Simulation summary

| Compound | Space group | System | Functional | Result |
|---|---|---|---|---|
| LaAsTe | No. 62 | - | derived from HSE06, and from the study of doping limits (r²SCAN+rVV10, against HSE06's band edges) | span between the two doping limits 1.59 eV |
| K31Ga11Te12 | No. 143 | - | DFT-HSE06 | computed least direct gap 1.02 eV; computed band gap with spin-orbit coupling 0.96 eV |
| FeTaO4 | No. 109 | (110) face | DFT-r2SCAN | surface energy 1.12 J/m2 |
| Ag15Cd8MoSi8Te8Se24 | No. 1 | - | r²SCAN+rVV10 | bulk modulus 43 GPa |